DFT results

r²SCAN run on AcAgPb (space group P63mc) finished: volume = 30.1 Å^3/atom
r²SCAN run on HgMgPb (space group No. 129), NM calculation finished: volume = 26.8 Å^3/atom